First-principles data

With HSE06, we obtain for Si on Ga's site with added H near the interface of Al2O3 on cation-terminated In0.5Ga0.5As(001) (3.7 Å deep in In0.5Ga0.5As, from interface 1 at its cation-terminated top (001) face bordering Al2O3) (remark: one site in one model; includes a wider rearrangement of the stack; not checked against measurements) a binding energy (positive if bound) relative to a free H atom (charge 0 before and after) of 2.29 eV.
With rev-vdW-DF2 with HSE06 band edges, we obtain for Ce replacing Al in indium aluminum phosphide (InAl3P4) [P-43m] (ordered structure, atoms exchanged with the bulk elements) (remark: not checked against measurements) a formation energy with Fermi level in mid gap of 1.03 eV and a most stable charge with Fermi level in mid gap of 0.00 e.
Calculations on GaAlAs2 (P-4m2) with S on 6.25% of the As sites (1.4×10²¹ cm⁻³) (ordered alloy, periodic array of neutral dopants, at the undoped r2SCAN lattice, no spin-orbit coupling) with HSE06 on r²SCAN geometries (remark: this method missed its lab check) yield a rise of the absorption edge (undoped host with as many electrons in rigid bands) of 0.486 eV, an optical effective mass (undoped host with as many electrons in rigid bands) of 0.356 m_e and a unscreened plasma energy (undoped host with as many electrons in rigid bands) of 2.30 eV.
Calculations on an O atom (bonded to 3 Ga; 3.90 Å from the defect) at interstitial H (charge -1; as H on metal; nearest metals Ga at 1.5 Å, Ga at 2.2 Å, Ga at 2.7 Å, Ga at 2.8 Å and Ga at 2.9 Å) in amorphous Ga2O3 (a-Ga2O3) with r2SCAN (remark: such values missed their lab check; a learned potential made the glass; usually not the lowest form at this charge) yield a quadrupole coupling C_Q of ¹⁷O of 3.27 MHz and a field-gradient asymmetry η of 0.56.